{"compound": "vanadium oxide (VO2)", "space_group": "No. 141", "system": "at 3 gigapascals", "method": "PBE+U", "highest spin moment of any atom [μB]": 1.022}
{"compound": "intermetallic WMo3", "space_group": "No. 65", "method": "DFT (PBEsol)", "average DOS within approximately ±0.2 eV of the Fermi level [states/eV per atom]": 0.600, "Fermi velocity averaged over the Fermi surface [10⁵ m/s]": 7.241}
{"compound": "C3Ge3Si2", "space_group": "No. 6", "system": "+1.6% isotropic strain within the (100) plane", "method": "DFT (PBEsol)", "average DOS within approximately ±0.2 eV of the Fermi level [states/eV per atom]": 0.051, "strain energy [meV per atom]": 4.655, "average in-plane normal stress (+ tensile, − compressive) [GPa]": 3.681}
{"compound": "zirconium tungsten nitride (ZrWN2)", "space_group": "No. 166", "system": "lattice fixed to that of ZrTiN2", "method": "DFT (PBE)", "average DOS within approximately ±0.2 eV of the Fermi level [states/eV per atom]": 0.446, "Fermi velocity averaged over the Fermi surface [10⁵ m/s]": 6.441}
{"compound": "K2Mn3O14Si5", "space_group": "No. 2", "method": "DFT (r2SCAN)", "highest spin moment of any atom [μB]": 4.490}
{"compound": "chromium niobium silicide (Cr4Nb2Si5)", "space_group": "No. 72", "method": "DFT (PBE)", "magnetic moment [Bohr magnetons per atom]": 0.06}
{"compound": "GePd6Si2", "space_group": "No. 174", "method": "MS2", "theoretical energy band gap [eV]": 0.00}
{"compound": "HfGeN2", "space_group": "P4/mmm", "method": "MACE-MPA-0 (machine-learned potential)", "lowest zone-center optical phonon frequency (negative if imaginary) [cm-1]": -288.2}
{"compound": "molybdenum telluride (MoTe2)", "system": "sheet, -0.8% in-plane uniaxial strain perpendicular to the shortest lattice vector", "method": "DFT (LDA)", "electron band mass [m₀]": 0.57}
{"compound": "Ge3MgO7", "space_group": "No. 5", "method": "DFT (r2SCAN)", "electron band mass [m₀]": 0.32}
{"compound": "calcium gold arsenide (CaAuAs)", "space_group": "No. 194", "method": "DFT (PBEsol)", "elastic stiffness constant C44 [GPa]": 25.74}
{"compound": "HfW2TiSi4", "space_group": "Pm", "method": "rVV10", "average DOS within approximately ±0.4 eV of the Fermi level [states/eV per atom]": 0.574}
{"compound": "indium gallium phosphide (InGaP2)", "space_group": "No. 115", "method": "revPBE+D3(BJ)", "remark": "doubtful: it includes the strain energy of another functional's geometry", "formation energy from the elements [eV per atom]": -0.23}
{"compound": "cobalt indium antimonide (Co2InSb)", "space_group": "No. 225", "system": "at 4 gigapascals", "method": "DFT (r2SCAN)", "average DOS within approximately ±0.2 eV of the Fermi level [states/eV per atom]": 0.288, "Fermi velocity averaged over the Fermi surface [10⁵ m/s]": 5.098, "spin polarization around the Fermi energy [%]": 10.56, "highest spin moment of any atom [μB]": 1.063}
{"compound": "GeHf2Si", "space_group": "No. 47", "method": "WC", "average DOS within approximately ±0.2 eV of the Fermi level [states/eV per atom]": 0.447}
{"compound": "strontium ruthenium niobium oxide (Sr2RuNbO6)", "space_group": "No. 123", "method": "MACE-MPA-0 (machine-learned potential)", "lowest zone-center optical phonon frequency (negative if imaginary) [cm-1]": 60.55}
{"compound": "intermetallic HfZr5Au2Ag", "space_group": "No. 42", "method": "DFT (PBEsol)", "average DOS within approximately ±0.2 eV of the Fermi level [states/eV per atom]": 0.583}
{"compound": "BiAuNAs", "space_group": "R3m", "system": "at 3 GPa", "method": "DFT (LDA)", "theoretical energy band gap [eV]": 0.00}
{"compound": "magnesium aluminum hafnium oxide (MgAl2HfO6)", "space_group": "No. 155", "method": "MACE-MPA-0 (machine-learned potential)", "formation energy from the elements [eV per atom]": -3.11}
{"compound": "GeO2Sn", "space_group": "No. 39", "method": "HSE06@PBE", "theoretical minimum direct band gap [eV]": 2.944}
{"compound": "tantalum vanadium nitride (TaVN2)", "space_group": "No. 123", "system": "lattice fixed to that of TaNbN2", "method": "SCAN", "theoretical energy band gap [eV]": 0.00}
{"compound": "In4P3As", "space_group": "Cm", "system": "-1% biaxial strain in the (010) plane", "method": "DFT (PBEsol)", "theoretical energy band gap [eV]": 0.33}
{"compound": "cesium rubidium vanadium fluoride (CsRbVF6)", "space_group": "No. 63", "method": "PBE+U", "a-axis length [angstrom]": 6.163, "lattice constant b [angstrom]": 15.09, "unit-cell parameter c [angstrom]": 7.233}
{"compound": "cadmium magnesium selenide (Cd7MgSe8)", "space_group": "No. 156", "method": "DFT (r2SCAN)", "theoretical minimum direct band gap [eV]": 1.223}